DFT results

Crystal; Symmetry; System; Functional; Remark; Result
CrB-type ScSi; -; at 8 GPa; DFT (LDA); -; "electronic density of states near the Fermi level (within about 0.2 eV) 0.522 states/eV per atom; avg. Fermi velocity vF 4.234 10⁵ m/s"
HgPbSSe; P2/m; at 3 GPa; DFT-PBEsol; doubtful: the reference from which the result counts may be unsound; volume change -30.98 %
RuWMoO₈; Cm; +1.5% biaxial strain in the (100) plane; DFT-PBEsol; doubtful; strain energy 8.145 meV/atom
InTe; -; atomically thin sheet; revTPSS; -; calculated band gap Eg 1.77 eV
Ge5C3; P-43m; -; DFT-r2SCAN; -; ΔHf 0.57 eV atom⁻¹
C14H10Br2; P21/c; at 0.5 GPa; DFT-r2SCAN; -; me* 2.72 m0
FeRh₂Se₄; P1̄; -; DFT-HSE06; doubtful: the cell isn't fully relaxed; cell volume per atom 19.4 A^3/atom
MAX-phase Cr₂GaN; -; -; DFT-r2SCAN; -; cell volume per atom 11.7 A^3/atom